DFT results

r2SCAN+rVV10 run on bare (10-10) β-Si3N4, W atom (in F4W; bonded to 4 F, and to 2 N of the surface) of reacted WF6 (split into F4W (on N) and 2 × F (on Si)), areal coverage of 0.76 per square nanometer (remark: other products may be lower) finished: shortest bond length W-F = 1.86 Å, longest bond length W-F = 1.87 Å, bond length W-N (to the surface) = 2.01 Å, height above the adsorbate-free surface's top heavy atom = 1.5 Å